Simulation summary

1. y-yttrium disilicate: DFT-HSE06 E_form -3.37 eV per atom
2. Zr3Al2N (space group P4132): DFT-r2SCAN E_form -0.97 eV per atom
3. barium chromate (BaCrO4) (space group I4_1/a, tetragonal): DFT-r2SCAN E_form -2.56 eV per atom; vs experiment: BaCrO4 (Pnma): formation enthalpy -1446 kJ/mol (298 K)
4. Mg6Pb2Si (space group Immm, orthorhombic): DFT-r2SCAN E_form -0.17 eV per atom
5. CaSbO3 (space group P2_1, monoclinic), non-spin-polarized: DFT-r2SCAN E_form -2.22 eV per atom
6. HoRh3As2 (space group C2/m): DFT-r2SCAN E_form -0.94 eV per atom
7. Tb5Pd2Sb (space group I4/mcm): DFT-r2SCAN E_form -0.85 eV per atom
8. Sc2InSe4 (space group Cmcm, orthorhombic): r2SCAN+rVV10 E_form -1.50 eV per atom
9. La12In20O47Se (space group P1, triclinic): DFT-HSE06 E_form -2.29 eV per atom
10. AuSi15C16 (space group I-43m): DFT-r2SCAN E_form -0.10 eV per atom
11. GeSe2 (space group Fdd2): r2SCAN+rVV10 E_form -0.29 eV per atom; vs experiment: GeSe2 (phase not stated): formation enthalpy -90 kJ/mol, or -0.311 eV/atom (298 K)
12. MnTiSe5 (space group P21/m): r2SCAN+rVV10 E_form -0.85 eV per atom
13. Hf3TaN (space group Pm-3m, cubic): DFT-r2SCAN E_form -0.76 eV per atom
14. ZrTi2N3 (space group Immm, orthorhombic): DFT-r2SCAN E_form -1.89 eV per atom
15. Sc6Sn2O (space group P-3m1, trigonal): r2SCAN+rVV10 E_form -1.20 eV per atom
16. Ti15VSi16 (space group Cm, monoclinic): DFT-r2SCAN E_form -0.77 eV per atom
17. KPt3Si (space group P6/mmm, hexagonal): DFT-r2SCAN E_form -0.54 eV per atom
18. Mg2OsCu3 (space group R-3m): DFT-r2SCAN E_form 0.09 eV per atom
19. TaBe8Sn7As16 (space group I-4, tetragonal): r2SCANh E_form -0.22 eV per atom
20. Fe2Ni3 (space group C2/m, monoclinic): r2SCAN+rVV10 E_form -0.07 eV per atom
21. Li4V5O10 (space group P-1, triclinic): r2SCAN+U E_form -2.46 eV per atom
22. Sc7Co2Te2 (space group Imm2): DFT-r2SCAN E_form -0.59 eV per atom
23. AgCO2N3 (space group Pbcm, orthorhombic): DFT-r2SCAN E_form 0.18 eV per atom
24. Ru2SiB2 (space group Cmmm): DFT-r2SCAN E_form -0.08 eV per atom
25. 10H-SiC (space group P3m1): DFT-r2SCAN E_form -0.29 eV per atom; vs experiment: SiC (β, cubic, F-43m): formation enthalpy -65.3 kJ/mol (298 K)
26. Tl3NbSe4 (space group I-43m, cubic): DFT-r2SCAN E_form -0.71 eV per atom
27. Rb2CuTaTe4 (space group Fddd, orthorhombic): r2SCAN+rVV10 E_form -0.75 eV per atom
28. Pd4H (space group Pm-3m): DFT-r2SCAN E_form -0.02 eV per atom
29. Bi4O4Se3 (space group Amm2, orthorhombic): DFT-HSE06 E_form -0.77 eV per atom
30. double perovskite Ca2AlTaO6: DFT-r2SCAN E_form -3.38 eV per atom
31. Ti3B3N (space group Cmcm, orthorhombic): DFT-r2SCAN E_form -1.30 eV per atom
32. ScCd3 (space group P6_3/mmc, hexagonal): DFT-r2SCAN E_form -0.25 eV per atom